With r2SCAN+rVV10, we obtain for GeSe2 (germanium diselenide) (I2_12_12_1) a bulk modulus of 28 GPa. Calculations on MnVO2 (R-3m) with r2SCAN+U yield a calculated density of 5.45 g/cm³ and a formation energy ΔE_cp relative to the most competing phases of 66 meV per atom. With DFT-r2SCAN, we obtain for RbZr10O4N8 (P2/m) a surface energy weighted by Wulff facet area fractions of 0.54 J m-2, an area fraction of the dominant facet family in the Wulff shape of 78 %, a flatness of the equilibrium crystal shape of 6.64, a particle elongation (Gibbs–Wulff construction) of 1.03, a Wulff crystal sphericity of 0.53 and an E_f of a 5 nm nanoparticle of -2.194 eV/atom. Calculations on MoB2O6 (P2/c) with DFT-r2SCAN yield a surface energy weighted by Wulff facet area fractions of 0.31 J m-2, an area fraction of the dominant facet family in the Wulff shape of 57 %, a flatness of the equilibrium crystal shape of 2.42, a particle elongation (Gibbs–Wulff construction) of 1.76, a Wulff crystal sphericity of 0.69 and an E_f of a 5 nm nanoparticle of -2.245 eV/atom.